At the GGA-PBEsol level, a (0 0 1)-oriented surface of tetragonal Pd4S (tetrapalladium sulfide) (P-42_1c) (5.5 Å film) shows a work function of 5.16 eV.
At the GGA-PBEsol level, a two-dimensional crystal of InAlSTe2 (remark: doubtful) shows a work function of 5.51 eV.
At the r²SCAN level, the (0 0 1) monoclinic RuPtGeSi surface (P2_1) (4.9 Å film) shows a work function of 4.53 eV.
According to GGA-PBE, the (0 1 0) monoclinic MoGeSi surface (P2_1/m) (3.4 Å film) has a work function of 4.50 eV.
According to GGA-PBE, the (11-20) rhombohedral CoNiSi4 surface (R-3m) (3.8 Å film) has a work function of 4.44 eV.
According to GGA-PBE, the (1 1 0) orthorhombic TiSiGe surface (F222) (8.4 Å film) has a work function of 4.00 eV.
At the GGA-PBE level, the (0 1 0) monoclinic IrPd2NiGe2 surface (P2_1/m) (5.7 Å film) shows a work function of 4.81 eV.
According to GGA-PBE, the (0001) surface of D019 MoRh3 (P63/mmc) (8.7 Å film) has a work function of 5.12 eV.
According to GGA-PBEsol, a (0 1 0)-oriented surface of orthorhombic NiAl3 (nickel trialuminide) (Pnma) (3.7 Å film) has a work function of 4.17 eV.
At the GGA-PBEsol level, a neutral Se-site vacancy (next to 3 W) in a sheet of NbW2S3Se3 (27-atom cell) (remark: doubtful) shows a work function of 5.53 eV.
At the GGA-PBEsol level, the (1 1 0) tetragonal Nb2WCrN2 surface (P4mm) (8.7 Å film) (remark: doubtful) shows a work function of 3.94 eV.
According to rev-vdW-DF2, the (0 0 1) tetragonal Nb4N5 surface (I4/m) (6.4 Å film) has a work function of 3.42 eV.